* Tm4Ni2InGe4 in C2/m: r²SCAN principal EFG component Vzz at the Ni site -2.53 ×10²¹ V/m², η of the EFG at Ni 0.55, magnitude of the Ni quadrupole coupling constant 9.91 MHz, highest zero-field quadrupole resonance frequency of the Ni nuclei 5.19 MHz, principal EFG component Vzz at the In site -7.21 ×10²¹ V/m², η of the EFG at In 0.40